Simulation summary

crystal	symmetry	case	functional	remark	E_surf [J/m^2]
IrPt	No. 141	(001) surface, 7.8 Å film	r²SCAN+SOC	doubtful: it includes the strain energy of another functional's geometry	2.51